{"formula": "a C dangling bond (backed by three Si, a C adatom on the hollow site) near the interface of SiO2 on the polar faces of 4H-SiC (model 4)", "case": "0.4 Å into the amorphous SiO2 from interface 1, the Si face, (0001), of 4H-SiC against SiO2", "xc": "r2SCAN", "remark": "one site in one model; one charge is only metastable; the same calculation in HSE06 missed its lab check", "transition level above valence band of 4H-SiC (+1/0) [eV]": -0.18}